Simulation summary

Calculations on Bi₃Cu₂Sb₃O₁₄ (C2/m) with r²SCAN+U yield an avg. Bader charge (Bi) of 2.01 e, an avg. Bader charge (Cu) of 1.29 e, an avg. Bader charge (Sb) of 3.09 e and an avg. Bader charge (O) of -1.28 e.